We ran HSE06 ΔSCF on a Si atom (bonded to 4 O at 1.60 to 1.61 Å; 4.0 Å into the amorphous SiO2 from the interface) in a stack of nitrided SiO$_2$ film on the Si(001) substrate (remark: atoms' shifts narrowly missed their lab check; one small model of the interface; the frozen core made Si's shifts 12% too large in test molecules; includes this model's interface dipole) and found that its core-level shift (CLS) of Si 2p from its mean binding energy at interior sites of the silicon layer is 3.78 eV.